Simulation summary

crystal & space group & system & method & result \\
\hline
MnRh2Pt6 & C2/m & on the lattice of MnRh2Ni6 & HSE06 & density of states within about 0.2 eV of the Fermi level 0.566 states/eV per atom; spin polarisation near the Fermi level 23.58 %; largest spin moment on one atom 3.771 μB \\
NbAu$_{6}$Ag & C2/m & -3.6% strain along [001], no Poisson relaxation & WC & density of states within about 0.2 eV of the Fermi level 0.450 states/eV per atom \\
rock-salt cadmium telluride & Fm$\bar{3}$m & (110)-plane biaxial strain: -1.5% & MS-B86bl & density of states within about 0.2 eV of the Fermi level 0.448 states/eV per atom; mean Fermi velocity 5.675 10⁵ m/s; energy relative to the unstrained cell 3.339 meV/atom; mean in-plane stress, positive in tension -1.213 GPa \\
B20 PtAl & P213 & - & LDA & density of states within about 0.2 eV of the Fermi level 0.218 states/eV per atom \\